Simulation summary

With DFT-HSE06, we obtain for La on Hf's site next to Ta on Hf's site in HfO2 (Pca21) (charge -1, spin 1/2, about C1 symmetry, nucleus: Hf with 7 O at 2.04 to 2.24 Å, 3.51 Å from the atom with the most spin) (remark: the electron may be partly the host's own) a net unpaired spin inside the atomic Voronoi polyhedron of 0.004 electrons and an atomic d spin population ρ_d (PAW sphere) of 0.002 electrons.

Calculations on the Be_Si-P_Si associate in 4H-SiC (4H polytype, charge 0, spin 1/2, on the hexagonal site of Si and the quasi-cubic site of Si, about C1 symmetry, nucleus: Si with 4 C at 1.86 to 1.90 Å, 1.86 Å from the atom with the most spin, the 2nd highest in isotropic coupling's size of 3 such) with PBEsol on HSE06 geometries yield a net unpaired spin inside the atomic Voronoi polyhedron of 0.010 electrons.